PBEsol on HSE06 geometries predicts that C on O's site next to Zr on Hf's site in monoclinic HfO2 (P21/c) (charge +3, spin 1/2, on the O site with 3 Hf at a mean 2.08 Å, about C1 symmetry, nucleus: Hf with 6 O at 2.06 to 2.19 Å and 1 C at 2.31 Å, 2.31 Å from the atom with the most spin) has a site spin magnetisation (Voronoi-cell integration) of 0.092 electrons.